First-principles data

Calculations on AgGaTe2 (space group P-4m2) with r2SCAN+rVV10 yield an elastic constant (C11) of 76.2 GPa, an elastic constant (C12) of 26.5 GPa, an elastic constant (C13) of 42.1 GPa, an elastic constant (C33) of 68.4 GPa, an elastic constant (C44) of 20.6 GPa and an elastic constant (C66) of 8.9 GPa.
Calculations on tetragonal Cl7Cs3Ge (space group #127) with r2SCAN + spin-orbit coupling yield a r2SCAN gap with the coupling of 2.56 eV.
Calculations on hexagonal In3La3RhSi2 (space group #189) with r2SCAN yield an interband ε2 (0.5 eV) of 11, an interband ε2 (0.75 eV) of 15, an interband ε2 (1 eV) of 20, an interband ε2 (1.25 eV) of 20, an interband ε2 (1.5 eV) of 31 and an interband ε2 (2 eV) of 26.
With r2SCAN, we obtain for monoclinic LaCm2N3 (space group #12) a plasma frequency of 1.28 eV, a rms Fermi velocity of 3.97 ×10⁵ m/s, a resistivity times mean free path of 125 ×10⁻¹⁶ Ω m², a lowest plasma frequency of 1.26 eV, a highest plasma frequency of 1.32 eV and a resistivity times mean free path along best axis of 120 ×10⁻¹⁶ Ω m².
Calculations on SrZnBr4 (space group I41/a) with r2SCAN+rVV10 yield a field gradient Vzz (Sr) of 0.129 ×10²¹ V/m², a field gradient's asymmetry (Sr) of 0.00, a quadrupole coupling size (Sr) of 0.951 MHz, a highest NQR line (Sr) of 0.159 MHz, a field gradient Vzz (Zn) of 2.18 ×10²¹ V/m² and a field gradient's asymmetry (Zn) of 0.00.
Calculations on rhombohedral Al8Ge3Sr14 (space group #148) with r2SCAN yield an energy above hull of 0.0 meV/atom, a cohesive energy of 3.03 eV/atom and a density of 3.32 g/cm³.
With r2SCAN+rVV10, we obtain for rhombohedral Br8CdLi3Tl3 (space group #166) an electron effective mass of 0.43 m_e.
With r2SCAN+rVV10, we obtain for ThSe (space group Fm-3m) an electrons per atom (filled shells, Th 6d) of 2.8, an electrons per atom (filled shells, Th 5f) of 0.7, a band centre from the Fermi level (filled shells, Th 5f) of -1.86 eV, an electrons per atom (filled shells, Se 4p) of 4.2 and a band centre from the Fermi level (filled shells, Se 4p) of -5.15 eV.